Simulation summary

Ti2TaSn (space group No. 225) was studied in r2SCAN, where its density of states within about 0.2 eV of the Fermi level equals 0.782 states/eV per atom, its mean Fermi velocity equals 3.221 10⁵ m/s, its Drude plasma energy (mean over directions) equals 3.656 eV and its resistivity times mean free path, ρλ (mean over directions) equals 12.40 10⁻¹⁶ Ω m².